DFT results

| crystal | symmetry | method | result |
|---|---|---|---|
| Mg₂Rh₅B₄ | Fmmm | DFT (r2SCAN) | imaginary part of the interband dielectric function at 3 eV 12; imaginary part of the interband dielectric function at 5 eV 8.0 |
| TcAl4 | Cm | DFT (r2SCAN) | imaginary part of the interband dielectric function at 0.5 eV 29; imaginary part of the interband dielectric function at 0.75 eV 22; imaginary part of the interband dielectric function at 1 eV 18; imaginary part of the interband dielectric function at 1.25 eV 17; imaginary part of the interband dielectric function at 1.5 eV 17; imaginary part of the interband dielectric function at 2 eV 19 |
| La₂MgAg₄Ga₃ | P4̄m2 | DFT (r2SCAN) | imaginary part of the interband dielectric function at 0.5 eV 97; imaginary part of the interband dielectric function at 0.75 eV 45; imaginary part of the interband dielectric function at 1 eV 27; imaginary part of the interband dielectric function at 1.25 eV 21; imaginary part of the interband dielectric function at 1.5 eV 14; imaginary part of the interband dielectric function at 2 eV 14 |
| Y₈NiSe₃S₄ | R3̄m | DFT (r2SCAN) | imaginary part of the interband dielectric function at 0.5 eV 46; imaginary part of the interband dielectric function at 0.75 eV 43; imaginary part of the interband dielectric function at 1 eV 27; imaginary part of the interband dielectric function at 1.25 eV 14; imaginary part of the interband dielectric function at 1.5 eV 8.3; imaginary part of the interband dielectric function at 2 eV 5.3 |
| CaYPd₂Si₄ | Amm2 | DFT (r2SCAN) | imaginary part of the interband dielectric function at 3 eV 12; imaginary part of the interband dielectric function at 5 eV 7.6 |
| ScAu₆In | C2/m | DFT (r2SCAN) | imaginary part of the interband dielectric function at 0.5 eV 65; imaginary part of the interband dielectric function at 0.75 eV 43; imaginary part of the interband dielectric function at 1 eV 40; imaginary part of the interband dielectric function at 1.25 eV 48; imaginary part of the interband dielectric function at 1.5 eV 39; imaginary part of the interband dielectric function at 2 eV 24 |
| NbCoRuZn | F4̄3m | DFT (r2SCAN) | imaginary part of the interband dielectric function at 3 eV 33; imaginary part of the interband dielectric function at 5 eV 8.7 |
| HfPd₆In₅ | Cmmm | DFT (r2SCAN) | imaginary part of the interband dielectric function at 3 eV 10; imaginary part of the interband dielectric function at 5 eV 7.8 |
| PdAu₃In₃Sn₃ | P3m1 | DFT (r2SCAN) | imaginary part of the interband dielectric function at 0.5 eV 77; imaginary part of the interband dielectric function at 0.75 eV 53; imaginary part of the interband dielectric function at 1 eV 45; imaginary part of the interband dielectric function at 1.25 eV 46; imaginary part of the interband dielectric function at 1.5 eV 37; imaginary part of the interband dielectric function at 2 eV 27 |
| MgPt₂Zn | P4/mmm | DFT (r2SCAN) | imaginary part of the interband dielectric function at 0.5 eV 7.9; imaginary part of the interband dielectric function at 0.75 eV 11; imaginary part of the interband dielectric function at 1 eV 15; imaginary part of the interband dielectric function at 1.25 eV 17; imaginary part of the interband dielectric function at 1.5 eV 19; imaginary part of the interband dielectric function at 2 eV 15 |
| LuRhPo | F4̄3m | DFT (r2SCAN) | imaginary part of the interband dielectric function at 3 eV 14; imaginary part of the interband dielectric function at 5 eV 11 |
| TiNbGe | P-62m | DFT (r2SCAN) | imaginary part of the interband dielectric function at 0.5 eV 60; imaginary part of the interband dielectric function at 0.75 eV 44; imaginary part of the interband dielectric function at 1 eV 35; imaginary part of the interband dielectric function at 1.25 eV 30; imaginary part of the interband dielectric function at 1.5 eV 33; imaginary part of the interband dielectric function at 2 eV 29 |
| BaIn₃ | Cmcm | DFT (r2SCAN) | imaginary part of the interband dielectric function at 3 eV 12; imaginary part of the interband dielectric function at 5 eV 3.1 |
| BaPdCuSi | R3m | DFT (r2SCAN) | imaginary part of the interband dielectric function at 3 eV 4.3; imaginary part of the interband dielectric function at 5 eV 5.0 |
| Mg₆PdCd₂ | P6̄2m | DFT (r2SCAN) | imaginary part of the interband dielectric function at 0.5 eV 131; imaginary part of the interband dielectric function at 0.75 eV 77; imaginary part of the interband dielectric function at 1 eV 49; imaginary part of the interband dielectric function at 1.25 eV 29; imaginary part of the interband dielectric function at 1.5 eV 27; imaginary part of the interband dielectric function at 2 eV 20 |
| BaRhPt2In4 | R-3m | DFT (r2SCAN) | imaginary part of the interband dielectric function at 3 eV 8.6; imaginary part of the interband dielectric function at 5 eV 7.2 |
| Sr8Ag3Au2 | Cmmm | DFT (r2SCAN) | imaginary part of the interband dielectric function at 3 eV 2.6; imaginary part of the interband dielectric function at 5 eV 4.2 |
| V₆MoRu | Amm2 | DFT (r2SCAN) | imaginary part of the interband dielectric function at 3 eV 25; imaginary part of the interband dielectric function at 5 eV 11 |
| PdAu₂Zn₆ | C2/m | DFT (r2SCAN) | imaginary part of the interband dielectric function at 0.5 eV 64; imaginary part of the interband dielectric function at 0.75 eV 44; imaginary part of the interband dielectric function at 1 eV 34; imaginary part of the interband dielectric function at 1.25 eV 24; imaginary part of the interband dielectric function at 1.5 eV 21; imaginary part of the interband dielectric function at 2 eV 23 |
| NaPd₃Sn₂ | P6mm | DFT (r2SCAN) | imaginary part of the interband dielectric function at 0.5 eV 24; imaginary part of the interband dielectric function at 0.75 eV 24; imaginary part of the interband dielectric function at 1 eV 28; imaginary part of the interband dielectric function at 1.25 eV 31; imaginary part of the interband dielectric function at 1.5 eV 24; imaginary part of the interband dielectric function at 2 eV 13 |
| La₂AgO₄ | I4/mmm | DFT (r2SCAN) | imaginary part of the interband dielectric function at 3 eV 0.36; imaginary part of the interband dielectric function at 5 eV 1.6 |
| La2PtGa2 | C2/m | DFT (r2SCAN) | imaginary part of the interband dielectric function at 3 eV 7.6; imaginary part of the interband dielectric function at 5 eV 7.7 |
| Au3Zn2 | Fdd2 | DFT (r2SCAN) | imaginary part of the interband dielectric function at 0.5 eV 61; imaginary part of the interband dielectric function at 0.75 eV 35; imaginary part of the interband dielectric function at 1 eV 34; imaginary part of the interband dielectric function at 1.25 eV 38; imaginary part of the interband dielectric function at 1.5 eV 38; imaginary part of the interband dielectric function at 2 eV 22 |
| Ag₂AuSn₄ | C2/m | DFT (r2SCAN) | imaginary part of the interband dielectric function at 0.5 eV 106; imaginary part of the interband dielectric function at 0.75 eV 79; imaginary part of the interband dielectric function at 1 eV 61; imaginary part of the interband dielectric function at 1.25 eV 46; imaginary part of the interband dielectric function at 1.5 eV 34; imaginary part of the interband dielectric function at 2 eV 20 |